Calculated properties

Formula; Symmetry; System; Method; Remark; Result
a 5-atom Cu cluster on hydroxylated monoclinic HfO2(-111), with 2.3 terminal OH and 2.3 bridging OH per nm²; -; lowest form found, unreacted with the surface; PBEsol; "the same calculation in r2SCAN+rVV10 missed its lab check; the flat form isn't level"; "Eb = [n E_adatom/slab − E_cluster/slab − (n − 1) E_slab]/n 1.38 eV; energy required to detach a single atom from the cluster onto the bare surface as an isolated adatom 1.14 eV; energy per atom above the bulk-metal reference 1.49 eV; per-atom atomization energy of the supported cluster, to free atoms and the bare surface 2.59 eV; fragmentation energy, N → 3 + 2 atoms, both fragments adsorbed 1.16 eV"
amorphous SiO2 with 4.1 F per nm²; -; "etch step (*O)SiF3 + FNO(g) → *ONO + SiF4(g) (FNO breaking the last Si-O back bond; once the site has reacted with 1 HF), at the Si that starts bonded to F at 1.56, F at 1.57, F at 1.57 and O at 1.61 Å, whose 1.61 Å bond breaks, 1.45 nm² cell"; transition-state theory on HSE06-D3(BJ)//r2SCAN+rVV10 with a CCSD(T) cluster correction; "r2SCAN+rVV10 missed its lab check on barriers; a lower path may exist; one patch of a glass that a learned potential made; one site of one small amorphous model; the surface is metastable, as it has a lower form"; "log10 of the elementary-step rate per free surface site in s⁻¹ from the gas at p = 1 Torr and T = 25 °C -5.9; log10 of the elementary-step rate per free surface site in s⁻¹ from the gas at p = 1 Torr and T = 250 °C -3.1; log10 of the elementary-step rate per free surface site in s⁻¹ from the gas at p = 1 Torr and T = 600 °C -1.5; log10(k/s⁻¹) for barrier crossing from the adsorbed state at 25 °C 2.0; log10(k/s⁻¹) for barrier crossing from the adsorbed state at 250 °C 5.5"
the aqueous cleavage of the Si-O bond of Si(OH)3-OHf(OH)3 (a cluster model of a silicate of Hf) by HF2⁻; -; 3 further explicit waters, etchant at 1 mol/L, associative path; ωB97M-V/C-PCM//B3LYP-D4; "this method missed its lab check; includes the metal's uptake of water; the metal may hold too few waters; forms with a further bridge, which can be much lower, were left out"; "reactant-complex free energy at 25 °C, referenced to the free reactants -70.7 kJ mol⁻¹; Gibbs free energy of the first transition state (Si-F bond formation and H transfer) relative to the separated reactants at 25 °C -23.0 kJ mol⁻¹; ΔG(INT) vs. separated reactants (adduct, 25 °C) -51.4 kJ mol⁻¹; Gibbs free energy of TS2 (Si–O bond cleavage) relative to the separated reactants at 25 °C -49.2 kJ mol⁻¹; G(product complex) − G(separated reactants) at 25 °C -99.4 kJ mol⁻¹"
2-atom rhodium cluster on the (111) surface of silicon, each top Si atom capped by one H; -; lowest energy found, reactions with the surface allowed; r2SCAN+rVV10; "this method missed its lab check; it reacts with the surface, and a lower structure may well be missing"; "Eb = [n E_adatom/slab − E_cluster/slab − (n − 1) E_slab]/n 0.02 eV; energy per atom above the bulk-metal reference 1.19 eV; per-atom atomization energy of the supported cluster, to free atoms and the bare surface 4.60 eV"
tetragonal polymorph of ZrO2 (P42/nmc) with 6.25% of its cation sites taken by La and 6.25% by Nb; -; epitaxially strained to the (001) plane of the polar phase at -2% biaxial strain, in its own lowest-energy orientation, single Zr28La2Nb2O64 SQS; r2SCAN+rVV10; -; "ECN of La 7.9; average first-shell bond length of La 2.408 Å; ECN of Zr 6.6; average first-shell bond length of Zr 2.147 Å; ECN of Nb 4.3; average first-shell bond length of Nb 1.914 Å"
the transition state of the gas-phase ligand exchange MoCl5 + SiH2I2 → MoCl4I + SiH2ClI; -; doublet path; ωB97X-D3(BJ); -; "r_Mo–Cl (breaking bond) 2.53 Å; Mayer bond order (MBO) of the Mo–Cl bond being broken 0.58; r_Si–I (breaking bond) 2.73 Å; Mayer bond order (MBO) of the Si–I bond being broken 0.64; Mo···I separation in the nascent bond 2.76 Å; Mo–I Mayer bond order (forming bond) 0.78"
amorphous Ga-Zn-O with Ga:Zn = 1:5; -; "Zn atom (bonded to 4 O; 3.90 Å from the defect) at an O vacancy holding one H (charge -1; as H on metal; the missing O was bonded to 4 Zn; nearest metals Zn at 1.7 Å, Zn at 2.1 Å, Zn at 2.2 Å, Zn at 2.7 Å and Ga at 3.1 Å)"; r2SCAN; "such values missed their lab check; a learned potential made the glass; it may ionize in a larger cell; metals trap two of the electrons, and in HSE06 such forms are almost never as stable as charge +1"; "C_Q (e²qQ/h) of ⁶⁷Zn -14.9 MHz; electric field gradient asymmetry parameter 0.68"
scandium trialuminide (Al3Sc); Pm-3m, no. 221; molybdenum diffusion by exchange with a vacancy, Al-site species + V_Al pair, chemical-potential range cut off by elemental precipitation or spontaneous vacancies, stability against other compounds not imposed; optB86b-vdW on r2SCAN geometries; "the same calculation in r2SCAN missed its lab check; diffusion in real samples may be far faster"; "activation energy of diffusion with equilibrium vacancies, Al-rich 3.24 eV; activation energy of diffusion with equilibrium vacancies, Sc-rich 2.60 eV"